Calculated properties

Crystal  Symmetry  Case  Method  Remark  Result
RbZn₂(BO₃)Cl₂  R32  rubidium vacancy defect  r²SCAN with HSE06 band edges  -  no. of unpaired electrons for defect charge +1 0.00; no. of unpaired electrons for defect charge 0 1; no. of unpaired electrons for defect charge -1 0.00
LiTaO₃  Pnma  nitrogen substitutional on oxygen, 8d site (0.2, 0.6, 0.71), growth conditions most favorable to the defect  r²SCAN with HSE06 band edges  -  charge-state +3 formation energy (EF at the VB maximum) -2.34 eV; charge-state +2 formation energy (EF at the VB maximum) -0.74 eV; charge-state 0 formation energy (EF at the VB maximum) 2.47 eV; charge-state -1 formation energy (EF at the VB maximum) 4.28 eV
MgGa₄O₇  C2/c  nitrogen substitutional on oxygen, Wyckoff site 8f, x = 0.2, y = 0.44, z = 0.06, optimal growth conditions for forming this defect  r²SCAN with HSE06 band edges  further charges may be stable  charge-state 0 formation energy (EF at the VB maximum) 2.32 eV; charge-state -1 formation energy (EF at the VB maximum) 4.55 eV
Ta₂O₃(SeO₄)₂  R-3m  -  r²SCAN+rVV10  -  layer exfoliation energy 33.6 meV/Å^2; per-atom exfoliation energy 57 meV atom⁻¹; ionization potential (IP) of the isolated layer 9.48 eV; electron affinity of an isolated layer 6.11 eV